Simulation summary

Formula  System  Functional  Scissile Nb–F bond distance [Å]  Mayer bond order of the Nb–F bond broken in the reaction  Interatomic distance for the H–H bond that undergoes cleavage [Å]  Mayer BO for the H-H bond that undergoes cleavage  r_Nb–H (bond formed during the reaction) [Å]  Niobium-hydrogen bond order from Mayer analysis for the bond that the reaction forms
product complex for the gas-phase protonolysis reaction NbHF$_4$ + H$_2$ → NbH$_2$F$_3$ + HF  in the singlet electronic state  ωB97X-D3(BJ)  2.46  0.18  2.76  0.00  1.73  0.96